{"formula": "Na3Li3Sb2", "sg": "P-4m2", "case": "interstitial H", "xc": "the study of a defect (r²SCAN+rVV10, against HSE06's band edges)", "defect formation energy for a midgap Fermi level, minimized over the allowed atomic chemical potentials [eV]": 1.72}
{"formula": "NaGdZn6V16O48 (1-10)", "sg": "P1, #1", "xc": "r2SCAN", "γ_surf [J/m²]": 0.68}
{"formula": "SmSn2O3Cl", "sg": "P4/nmm, #129", "xc": "HSE06", "remark": "4f levels left out", "theoretical minimum direct energy gap [eV]": 2.52}
{"formula": "Nb2Ag2Hg7Pb5S4", "sg": "Pm, #6", "xc": "r2SCAN", "theoretical VBM–CBM gap [eV]": 0.00}